Calculated properties

Calculations on Al<sub>2</sub>GaYN<sub>4</sub> in Pm, #6 with DFT-PBEsol yield a mean distance from the Y site to its 4 nearest neighbours of 2.185 Å. With WC, we obtain for L12 Fe3Al in Pm-3m (no spin) a density of states within about 0.4 eV of the Fermi level of 2.215 states/eV per atom.